DFT results

Within PBEsol, Cd₅Hg₂S₆Se (Imm2, #44) (uniaxial ε_[100] = +2%, ε⊥ = 0) is found to have a min. optical phonon freq. at Γ (imag. as negative) of 22.98 cm^-1.
tungstenite (WS₂) (P6₃/mmc, #194) (+2% biaxial strain in (0001), no Poisson relaxation) was studied in PET-OMAD-S+D3(BJ) (machine-learned potential), where its strain energy equals 13.09 meV atom⁻¹ and its mean in-plane stress σ∥ (positive = tensile) equals 6.096 GPa.
Within AM05, In2AlN2Sb (P3m1) is found to have an E_f of -0.12 eV/atom.
ordered In₀.₅Al₀.₅As₀.₇₅Sb₀.₂₅ (Pmm2, #25) was studied in PET-OMat-S (machine-learned potential), where its bulk modulus B0 equals 53 GPa.
Within r²SCAN, CaMgAgAuCd (C222₁, #20) (fixed CaMgAgAuZn cell) is found to have a N(E) within ~0.2 eV of EF of 0.461 states/eV per atom.
Within vdW-DF, CaMgAu2 (P4/mmm) (+2.4% shear strain between [100] and [001]) (remark: without LO-TO splitting) is found to have a highest optical phonon frequency at Γ of 228 cm^-1.
Ga2AlPAs2 (P3m1) was studied in WC, where its electron effective mass equals 0.07 mₑ.
Within PBEsol, NbAuB (P-62m) is found to have a bulk modulus B0 of 241 GPa.